Simulation summary

MgCu5 (space group C2/m) was studied in DFT-r2SCAN, where its shortest distance between two atoms equals 2.512 Å. Within DFT-HSE06, KGaSe2 (space group C2/c) is found to have a shortest distance between two atoms of 2.424 Å. Cr5Mn (space group C2/m) was studied in DFT-PBEsol, where its shortest distance between two atoms equals 2.413 Å. Ba4Sr3Ca2 (space group C2/m) was studied in DFT-r2SCAN, where its shortest distance between two atoms equals 3.962 Å. CaLa2Ni4Ga2 (space group C2/m) was studied in DFT-r2SCAN, where its shortest distance between two atoms equals 2.379 Å. Within DFT-HSE06, Zn4SSe3 (space group Cm) is found to have a shortest distance between two atoms of 2.355 Å. MgGaAs (space group C2) was studied in DFT-HSE06, where its shortest distance between two atoms equals 2.486 Å. K5AuCl4 (space group C2/m) was studied in DFT-HSE06, where its shortest distance between two atoms equals 3.142 Å. Within DFT-HSE06, Ga5NPAs3 (space group Cm) is found to have a shortest distance between two atoms of 1.972 Å. Within DFT-HSE06, Pb3Zn2S5 (space group C2/m) is found to have a shortest distance between two atoms of 2.238 Å. FeAsTe (space group P21/c) was studied in DFT-HSE06, where its shortest distance between two atoms equals 2.307 Å. Within DFT-r2SCAN, Sc4CoSb (space group C2/c) is found to have a shortest distance between two atoms of 2.603 Å. Within DFT-HSE06, KTaO3 (space group C2/c) is found to have a shortest distance between two atoms of 1.790 Å. Within DFT-r2SCAN, Ca2Cu2Si (space group C2/c) is found to have a shortest distance between two atoms of 2.461 Å. Ru5Rh (space group C2/m) was studied in DFT-r2SCAN, where its shortest distance between two atoms equals 2.592 Å. Within DFT-PBEsol, GdCuS2 (space group P21/c) is found to have a shortest distance between two atoms of 2.273 Å. MgZn2Te3 (space group Cc) was studied in DFT-HSE06, where its shortest distance between two atoms equals 2.659 Å. PtNi6Zn2 (space group C2/m) was studied in DFT-r2SCAN, where its shortest distance between two atoms equals 2.414 Å. Pd6Au5Ag (space group P2/m) was studied in DFT-r2SCAN, where its shortest distance between two atoms equals 2.826 Å. Within DFT-r2SCAN, PtCu3Zn (space group C2/m) is found to have a shortest distance between two atoms of 2.514 Å. Ca2Ti2SnO8 (space group C2/m) was studied in DFT-r2SCAN, where its shortest distance between two atoms equals 1.899 Å. Within DFT-r2SCAN, NbPt6Ni2 (space group C2/m) is found to have a shortest distance between two atoms of 2.641 Å. B5As3Sb2 (space group C2) was studied in DFT-r2SCAN, where its shortest distance between two atoms equals 2.074 Å. CaNi2In2 (space group C2/m) was studied in DFT-r2SCAN, where its shortest distance between two atoms equals 2.386 Å.